Calculated properties

Within rev-vdW-DF2, a two-dimensional crystal of CdPTe₃ (R3̄) (2 layers thick) is found to have an effective mass of electrons of 0.11 m_e.

Within DFT-PBEsol, NaLiTaNbO6 (R3) is found to have a mean atomic volume of 11.3 Å3/atom.

A sheet of InGa5Se3Te2S was studied in DFT-PBEsol (remark: doubtful: the cell and its end members may not have kept one structure), where its E_mix (reference: In₆Se₃Te₂S and Ga₆Se₃Te₂S sheets of the same type) equals 13.42 meV per atom.

Within PBE+D3(BJ), a two-dimensional crystal of Ga₈Se₇S (Cm) (2 layers thick) is found to have a calculated bandgap energy of 1.53 eV.

A neutral N vacancy (site 1 of 4) in alpha-Si3N4 (P31c) (28-atom cell) was studied in DFT-PBE, where its net magnetic moment of the simulation cell (spin only) equals 1 μ_B and its largest local magnetic moment (spin contribution) equals 0.093 μ_B.

MoSeTe (P6₃mc) was studied in HSE06@PBE, where its calculated bandgap energy equals 0.92 eV.

A (100) slab of LiP₅ (Pna2₁) (10.5 Å slab) was studied in DFT-PBE, where its mean nearest-neighbour distance equals 2.276 Å, its height difference between the highest and lowest nuclei in the film equals 9.106 Å and its minimum interatomic distance equals 2.186 Å.

Within DFT-PBEsol, a (101) slab of CaCo₂As₂ (I4/mmm) (3.7 Å slab) is found to have a mean nearest-neighbour distance of 2.346 Å, a height difference between the highest and lowest nuclei in the film of 3.192 Å and a minimum interatomic distance of 2.190 Å.

Within DFT-PBEsol, a V(Se)× center in a sheet of Zr₃S₄Se₂ (27-atom host supercell) (remark: doubtful) is found to have a net magnetic moment of the simulation cell (spin only) of 0.495 μ_B and a largest local magnetic moment (spin contribution) of 0.035 μ_B.

A (112̄0) slab of Ge₅Si₂C (P3m1) (3.8 Å slab) was studied in PET-OMAD-S (machine-learned potential) (remark: doubtful: the cells may differ in a second way, such as a distortion that only some of them made, so their differences needn't come from the stated change), where its surface formation energy equals 0.62 J m⁻².

A Ce(La) center in LaB₄C₂ (Amm2) (1 out of 4) was studied in MACE-MPA-0 (machine-learned potential), where its substitution energy E_sub equals 0.44 eV.

A (112̄0) slab of WMoC₂ (P6̄m2) (5.8 Å slab) was studied in DFT-r2SCAN, where its mean nearest-neighbour distance equals 2.091 Å, its height difference between the highest and lowest nuclei in the film equals 4.160 Å and its minimum interatomic distance equals 2.030 Å.

A sheet of ZrGeTe4 (Cmc21) (2 layers) was studied in PBE+D3(BJ), where its mean nearest-neighbour distance equals 2.743 Å, its thickness between the outermost atoms equals 15.26 Å and its average interlayer spacing equals 7.858 Å.

A Ta(Hf) center (site 1 of 2) in D024 HfPd₃ (P6₃/mmc) (with 25% tantalum) was studied in RPBE, where its DOS near EF (about ±0.4 eV) equals 0.304 states/eV per atom.

Within HSE06@PBE, a (110) slab of chalcopyrite-type LiPN₂ (6.4 Å slab) is found to have a calculated bandgap energy of 4.47 eV.

Within GW (G₀W₀@PBE), In3Al3AsP5 (Cm) is found to have a calculated bandgap energy of 2.18 eV.